{"compound": "hafnium zirconate", "space_group": "P21", "system": "P interstitial (P_i), an ordered alloy", "method": "r²SCAN", "remark": "the guest may have taken a host atom's site; this charge state isn't settled", "r_min(P–Hf), charge state q = -5 [Å]": 2.40}